First-principles data

Formula, Space group, Case, Functional, Remark, Result
Ca1 Cu1 Sn1 (100), #129, film 4.4 angstroms in thickness, r2SCAN+D3(BJ)-ATM, -, work function Φ 3.48 eV
Ni2SeTe2, P-1, "(001) surface, 5.0 Å film", LDA, -, "near-Fermi-level density of states (DOS, window half-width ≈ 0.2 eV) 0.973 states/eV per atom"
Co1 Ni1 Si2 Zr2, #26, -, PBEsol, -, "near-Fermi-level density of states (DOS, window half-width ≈ 0.4 eV) 0.669 states/eV per atom; mixing energy relative to ZrCoSi and ZrNiSi in the Pnma structure 8.423 meV atom⁻¹"
Hf1 Mg1 Pd1 Pt1, #216, -, PBEsol, -, single-crystal elastic constant C44 68.99 GPa; Poisson's ratio from the Hill-averaged bulk and shear moduli 0.372; longitudinal sound velocity vl (polycrystalline) 4.152 km s⁻¹; transverse elastic wave velocity in the polycrystal 1.876 km s⁻¹; Debye temperature (elastic) 246.4 K
Fe4 Ni1 (10-11), #166, film 6.3 angstroms in thickness, r2SCAN, -, mean NN distance 2.451 Å; slab thickness between the outermost nuclei 5.756 Å; smallest interatomic separation 2.415 Å
Pb6S2Te3Se, C2, -, PBEsol, doubtful: the gap is so narrow that the bands may be inverted, CBM effective mass 0.12 m_e
Bi4 S1 Y5 (110), #87, film 20.4 angstroms in thickness, HSE06, doubtful: it includes the strain energy of another functional's geometry, γ_surf 0.80 J/m²
Hf2 Nb1 O8 Sc1, #5, "substitutional fluorine on the oxygen site (4-fold site), substitution level 1/16", DSH, -, calculated width of the largest electronic gap close to EF 2.885 eV; calculated energy separation between the highest filled and lowest empty states 2.615 eV; net spin magnetization integrated over the cell 1 μB
Ca1 Cu2 Mg1 P2, #164, "neutral interstitial phosphorus, relative to the pure elements, supercell of 24 atoms", PBEsol, -, energy of formation 1.86 eV
RuRhCoAl, P3m1, "(11-20) surface, 4.1 Å film", HISS, -, "near-Fermi-level density of states (DOS, window half-width ≈ 0.2 eV) 0.228 states/eV per atom; spin polarization around the Fermi energy 47.99 %; maximum site-projected spin moment 2.305 μB"
Co1 Ir1 Mn2 Ni5, #8, -, r2SCAN, -, "near-Fermi-level density of states (DOS, window half-width ≈ 0.4 eV) 0.853 states/eV per atom; spin polarization around the Fermi energy -36.94 %; maximum site-projected spin moment 3.649 μB; mixing energy relative to Mn2Co2Ni5 and Mn2Ir2Ni5 in the C2/m structure -5.770 meV atom⁻¹"
BaScAs, P4/nmm, "(101) surface, 15.9 Å film", HSE06, doubtful: it includes the strain energy of another functional's geometry, γ_surf 0.83 J/m²
Pb4 S1 Se3 (010), #12, film 6.4 angstroms in thickness, r2SCAN, -, E_vac − E_VBM 4.50 eV
Ga1 Ru4 Ti5 (110), #123, film 6.5 angstroms in thickness, HSE06, doubtful: it includes the strain energy of another functional's geometry, γ_surf 2.56 J/m²
H4MnPO5F, P-1, "neutral O vacancy (site 2 of 5), 24-atom cell", HLE17, -, net spin magnetization integrated over the cell 10 μB; maximum site-projected spin moment 4.671 μB
Al5 As1 Ga1 P5, #1, -, HSE06, -, formation energy per atom -0.68 eV/atom